DFT-r2SCAN predicts that a Zn atom (neighbours O at 1.92, 2.00, 2.08 and 2.20 Å; H at 1.87 Å; nearest metal Zn at 2.60 Å; 1.87 Å from the defect) at an O vacancy holding one H (charge 0; as H on metal; the missing O was bonded to 2 In and 2 Zn; nearest metals Zn at 1.9 Å, Zn at 2.1 Å, In at 2.1 Å, In at 2.3 Å and In at 3.7 Å) in amorphous multicomponent oxide with In, Ga and Zn cations in a mole ratio of 5:1:6 (remark: not checked against measurements; a learned potential made the glass; the isotropic part lacks core polarization; this form is never the stable one in HSE06) has an isotropic ⁶⁷Zn hyperfine coupling of 21.0 MHz, a principal ⁶⁷Zn hyperfine value (smallest in size) of 14.6 MHz, a principal ⁶⁷Zn hyperfine value (middle in size) of 20.5 MHz and a principal ⁶⁷Zn hyperfine value (largest in size) of 27.9 MHz.
scalar-relativistic Hartree-Fock gives a single gas-phase pair of neutral B and Si atoms (most stable electronic state found, E = 0 for the dissociated atoms) (remark: not checked against measurements) an interaction energy (1.3 Å apart) of 6.066 eV, an interaction energy (1.4 Å apart) of 2.511 eV, an interaction energy (1.5 Å apart) of 0.161 eV and an interaction energy (1.6 Å apart) of -1.255 eV.
ωB97X-D3(BJ) gives gaseous PtCl3⁺ (singlet, cation of: platinum trichloride) a Hirshfeld charge on the Pt atom of 0.60 e and a Hirshfeld charge on each Cl atom of 0.14 e.
harmonic transition-state theory on rev-vdW-DF2 predicts that MoF4(a) → MoF3(a) + F(a) on the Mo(111) facet (remark: this method missed its lab check on barriers; no saddle, as the path falls straight to the products; a reactant or product has no intact minimum) has a log10 of the backward rate constant in s⁻¹ (300 °C, per site at unit coverages) of 4.4.
RPBE//r²SCAN+rVV10 gives fluorinated α-Al2O3(0001), with 15.3 bridging F per nm², after adsorbing 4.4 HF per nm² (1.37 nm² cell) (remark: a rebuilt layer, which a real surface needn't reach) a shift of the vacuum level from the unmodified surface (against the potential deep in the slab) of -0.31 eV.
rev-vdW-DF2 predicts that an adlayer of N(CH3)2 on Si-terminated C49-TiSi2(021) (axes a < c < b) (1.36 nm² cell) has a work function (5.2 per nm²) of 3.41 eV, a mean Bader charge per adsorbate (5.2 per nm²) of -0.76 e, a work function (5.9 per nm²) of 3.19 eV and a mean Bader charge per adsorbate (5.9 per nm²) of -0.77 e.
r²SCAN-D4/SMD//B3LYP-D4 predicts that HF2⁻-mediated Hf–O bond scission in the HfO2 model cluster Hf(OH)3-OHf(OH)3 in water (no further explicit waters, etchant at 1 mol/L, a path on which the metal first binds the new group) (remark: this method missed its lab check; includes the metal's uptake of water; the metal may hold too few waters; with so few waters the separated reactants lie too high, so the etchant seems too reactive; forms with a further bridge, which can be much lower, were left out) has a Gibbs energy of the reactant complex relative to the separated reactants (25 °C) of -6.6 kJ/mol, a Gibbs energy of the first intermediate relative to the separated reactants (with the bond whole and a new group other than water on the metal, 25 °C) of -62.0 kJ/mol, a Gibbs energy of the second transition state relative to the separated reactants (Hf-F forms, 25 °C) of -38.0 kJ/mol, a Gibbs energy of the second intermediate relative to the separated reactants (with the bond whole and a new group other than water on the metal, 25 °C) of -109.0 kJ/mol, a Gibbs energy of the third transition state relative to the separated reactants (H transfer, 25 °C) of -50.9 kJ/mol and a Gibbs energy of the fourth transition state relative to the separated reactants (Hf-O breaks, 25 °C) of -64.7 kJ/mol.
HISS predicts that a substitutional chlorine impurity (Cl_O) in an amorphous oxide of Ga and Zn in the atomic ratio 1:2 (parent site O, CN = 4: Ga (1.85 Å), Zn (1.97, 2.02, 2.12 Å)) (remark: a learned potential made the glass; not checked against measurements; one site in one model; the ion has left its site, so it's more like an interstitial near a neutral vacancy) has a transition level below conduction band (+1/-1) of 0.22 eV.
harmonic transition-state theory on optB88-vdW//rev-vdW-DF2 predicts that the reaction Al(C2H5)(Cp)* → Al(C2H5)* + (Cp)* on Al-terminated γ-TiAl(110) (remark: the same calculation in rev-vdW-DF2 missed its lab check on barriers; no saddle was found on the path) has a log10 of the forward rate constant in s⁻¹ (200 °C) of 12.5, a log10 of the forward rate constant in s⁻¹ (300 °C) of 12.8, a log10 of the forward rate constant in s⁻¹ (400 °C) of 12.9 and a log10 of the backward rate constant in s⁻¹ (300 °C, per site at unit coverages) of 9.6.
r²SCAN+rVV10 predicts that Ru_Ge in alpha-germanium monotelluride in No. 160 has a distance from the Ru atom to its nearest neighbour, Te (charge 0) of 2.65 Å, a displacement of the Ru atom from the lattice site (charge 0) of 0.21 Å, a distance from the Ru atom to its nearest neighbour, Ge (charge -3) of 2.44 Å, a displacement of the Ru atom from the lattice site (charge -3) of 3.07 Å, a distance from the Ru atom to its nearest neighbour, Ge (charge -4) of 2.42 Å and a displacement of the Ru atom from the lattice site (charge -4) of 2.88 Å.
DFT-HSE06 predicts that interstitial W in CaF2 in Fm-3m (remark: a lower state may be missing; spin-orbit coupling matters here, and is left out; less sure for a partly filled d or f shell; the host's gap may be too narrow; this method missed its lab check) has a transition level above valence band (+4/+3) of 3.58 eV, a transition level below conduction band (+4/+3) of 5.86 eV, a transition level above valence band (+3/+2) of 4.74 eV, a transition level below conduction band (+3/+2) of 4.71 eV, a transition level above valence band (+2/+1) of 7.35 eV and a transition level below conduction band (+2/+1) of 2.09 eV.
r²SCAN+rVV10 gives a Co atom (in C5H5Co; bonded to 5 C, and to 3 Ir of the surface) of reacted CoCp(CO)2 (split into C5H5Co (on Ir) and 2 × CO (on Ir)) on pristine Ir(111) (adsorbed at an areal density of 0.98/nm²) (remark: other products may be lower) a bond length Co-C of 2.05 Å, a shortest bond length Co-Ir (to the surface) of 2.40 Å, a longest bond length Co-Ir (to the surface) of 2.45 Å and a height above the adsorbate-free surface's top heavy atom of 1.9 Å.
r²SCAN-D4//PBE0-D3(BJ) gives the gas-phase reaction RhCp(chd) + H2 → RhH(chd) + CpH (chd: 1,3-cyclohexadiene) (remark: not checked against measurements; the saddle lies below the separated products; oxidative addition wasn't searched) an activation enthalpy at 298 K (one step, from separated reactants) of 148.0 kJ/mol.
DD-r²SCAN gives O_i in 4H-silicon carbide in No. 186 (ground-state configuration in each charge state) (remark: not checked against measurements) a transition level above valence band (0/-2) of 2.57 eV, a pressure coefficient of the transition level's height above the valence band (0/-2) of 1 meV/GPa and a pressure coefficient of the transition level's depth below the conduction band (0/-2) of 2 meV/GPa.
DFT-HSE06 predicts that N occupying the oxygen site in amorphous 1:1:4 In-Ga-Zn oxide (at an O site with original bond lengths of 1.87, 1.92 and 1.93 Å (Zn–O) and 2.24 Å (In–O)) (remark: a learned potential made the glass; not checked against measurements, and a related check on crystals missed; one site in one model) has a reaction energy of filling the O vacancy (negative if favourable) (from ½N2, charge 0 when empty and -1 when filled, Fermi level at the conduction band minimum) of 1.13 eV and a reaction energy of filling the O vacancy (negative if favourable) (from ½N2, charge +2 when empty and -1 when filled, Fermi level at the conduction band minimum) of 0.16 eV.
r²SCAN+rVV10 gives the reaction Si2H6(g) + H* → SiH3* + SiH4(g) (exchange with a surface group; the molecule's Si atom gives one of its own H atoms to the leaving group, and takes the surface's) at a surface Ge atom on H-covered Ge(111) (1.25 nm² cell) a Si-Ge distance at the transition state (a bond that the reaction forms) of 3.49 Å, a Si-H distance at the transition state (a bond that the reaction forms, shorter of two) of 1.62 Å, a Si-H distance at the transition state (a bond that the reaction forms, longer of two) of 2.24 Å, a Si-Si distance at the transition state (a bond that the reaction breaks) of 2.75 Å, a Si-H distance at the transition state (a bond that the reaction breaks) of 1.67 Å and a Ge-H distance at the transition state (a bond that the reaction breaks) of 1.56 Å.
LAK on r²SCAN geometries gives an O atom (bonded to 4 Zn; 2.83 Å from the defect) at an O vacancy holding two H (charge 0; as two H on metals; the missing O was bonded to 1 In, 1 Ga and 2 Zn; nearest metals Ga at 1.8 Å, Zn at 1.8 Å, Zn at 2.5 Å, In at 2.9 Å and Zn at 3.5 Å) in amorphous In-Ga-Zn oxide (In:Ga:Zn = 1:3:6) (remark: such values missed their lab check; a learned potential made the glass; includes a lasting rearrangement of the glass) a quadrupole coupling C_Q of ¹⁷O of 1.71 MHz.
DFT-HSE06 predicts that Fe_Si in silicon (Si) has a distance from the Fe atom to its nearest neighbour, Si (charge 0) of 2.38 Å, a displacement of the Fe atom from the lattice site (charge 0) of 0.04 Å, a distance from the Fe atom to its nearest neighbour, Si (charge -1) of 2.36 Å and a displacement of the Fe atom from the lattice site (charge -1) of 0.01 Å.
r²SCAN+rVV10//rev-vdW-DF2 predicts that the reaction Al(CH3)2Cl* + ScI3* → Al(CH3)2ClI* + ScI2* on Al/Sc-terminated Al3Sc(111) (remark: this method puts whole depositions too far uphill) has a reaction energy (each species adsorbed separately) of 1.08 eV.
r²SCAN+rVV10 with HSE06 band edges gives Mo_In in indium(III) antimonide (InSb) (growth conditions chosen to minimise the dopant's formation energy, chemical potentials of 0 eV (Mo) and -0.38 eV (In) referenced to the elements) (remark: an unsure finite-size correction; not checked against measurements) a formation energy with Fermi level at valence band top (charge +1) of 2.06 eV and a formation energy with Fermi level in mid gap of 2.24 eV.
harmonic transition-state theory on RPBE//rev-vdW-DF2 gives the reaction Ru(CH2CHCHCH2)(PhEt)* → Ru(CH2CHCHCH)(PhEt)* + H* on Ru(0001) precovered with 7.5 H per nm² (1.59 nm² cell, PhEt: ethylbenzene) (remark: the barrier may be far too high, as the path may not begin at the reactant's lowest pose; may be too fast, as any rise to the separated fragments isn't counted) a log10 of the forward rate constant in s⁻¹ (200 °C) of 3.1, a log10 of the forward rate constant in s⁻¹ (300 °C) of 4.7, a log10 of the forward rate constant in s⁻¹ (400 °C) of 5.9 and a log10 of the reaction probability per collision from the gas (300 °C, if the layer doesn't block it) of -11.2.
harmonic transition-state theory on optB88-vdW//rev-vdW-DF2 predicts that the reaction Mo(N(CH3)2)N* → MoN* + N(CH3)2* on Mo/N-terminated β-Mo2N(001) (remark: the same calculation in rev-vdW-DF2 missed its lab check on barriers) has a log10 of the forward rate constant in s⁻¹ (200 °C) of 0.6, a log10 of the forward rate constant in s⁻¹ (300 °C) of 2.8, a log10 of the forward rate constant in s⁻¹ (400 °C) of 4.3 and a log10 of the backward rate constant in s⁻¹ (300 °C, per site at unit coverages) of 9.4.
RPBE on rescaled r²SCAN geometries gives a substrate-free layer, 0.24 nm thick, parallel to the (111) plane of cubic gold (Au) in No. 225 (1-atomic-layer slab, [1-21] transport direction, 300 K) (remark: not checked against measurements) a ballistic conductance per width (Fermi level shifted by -0.2 eV) of 2.69 G₀/nm, a ballistic conductance per width (Fermi level shifted by -0.1 eV) of 2.74 G₀/nm, a ballistic conductance per width (Fermi level shifted by +0.1 eV) of 2.82 G₀/nm and a ballistic conductance per width (Fermi level shifted by +0.2 eV) of 2.85 G₀/nm.
harmonic free energies on optB88-vdW//rev-vdW-DF2 predicts that PF3 adlayer on the Si-terminated NiSi2 (111) facet (surface cell area 1.15 nm²) (remark: not checked against measurements; rough, and ignores reactions) has an equilibrium coverage (200 °C, under 10 Pa of PF3) of 0.0 per nm², an equilibrium coverage (300 °C, under 10 Pa of PF3) of 0.0 per nm² and an equilibrium coverage (400 °C, under 10 Pa of PF3) of 0.0 per nm².